DFT results

* cobalt monoaluminide (space group #166), -1.5% [11-20] uniaxial strain: SevenNet-0 (machine-learned potential) volume per atom 12.7 A^3/atom
* TiSn3S4Se4 (space group P3m1), -0.75% biaxial strain in the (0001) plane: PBE+D3(BJ) volume per atom 22.9 A^3/atom